With r2SCAN+rVV10, we obtain for Sn₂IrO₆ (P4₂/mnm, tetragonal) a volume of 12 Å³/atom. Calculations on Cr₆CN₃ (R3, rhombohedral) (double counting: fixed, bands: r2scan, kelvin: 600) with r2SCAN+DMFT at 600 K with a fixed double counting, paramagnetic yield a paramagnet's gap by DMFT of 0.0 eV, a paramagnet's largest lasting local moment along one axis by DMFT of 0.55 μB and a largest instantaneous local moment along one axis by DMFT of 2.06 μB. With r2SCAN, we obtain for Ti₃WN₆ (Fdd2, orthorhombic) a volume of 11 Å³/atom. With r2SCAN+rVV10, we obtain for La₂Zn₃P₄ (P-3m1, trigonal) a density of 5.05 g/cm³, an energy above competing phases of 51 meV/atom and a cohesive energy of 4.02 eV/atom.